DFT results

* In4RhCoSr2 in Amm2: r2SCAN log moment slope with log volume 0.65, hydrostatic bulk modulus 45.3 GPa
* ScYAs2 in R-3m: r2SCAN nearest neighbours (Sc–As) 2.77 Å, nearest neighbours (Y–As) 2.88 Å
* RuCuLiF6 in Pc: HSE06 calculated least direct gap 2.17 eV
* W2TeS3 in P-6m2: r²SCAN+rVV10 mean Bader basin volume (W) 13.7 Å³, mean Bader basin volume (Te) 26.3 Å³, mean Bader basin volume (S) 21.6 Å³
* Ba3Sr2Al5Sn in P-6m2: r2SCAN (remark: metallic, and in good metals electrons carry most of the heat) bulk over shear modulus 1.71, longitudinal sound speed 3.88 km/s, transverse sound speed 2.22 km/s, mean sound speed 2.47 km/s, Debye temperature 234 K, minimum lattice thermal conductivity 0.47 W/(m K)
* Gd2Te3 in Pnma: r²SCAN+rVV10 calculated least direct gap 0.27 eV, calculated band gap with spin-orbit coupling 0.12 eV
* Y2Pd in I4/mmm: r2SCAN electrons per atom (filled shells, Y 4d) 2.0, band centre from the Fermi level (filled shells, Y 4d) -1.64 eV, electrons per atom (filled shells, Pd 4d) 9.3, band centre from the Fermi level (filled shells, Pd 4d) -3.42 eV
* Al8GaAu4La in I4/mmm: r2SCAN unscreened plasma energy of free electrons 4.73 eV, least unscreened plasma energy over polarisations 3.11 eV, lowest plasmon 14.46 eV, sunlight absorbed by an opaque piece 39 %, daylight through a 10 nm film 35 %, width of hyperbolic range 0.00 eV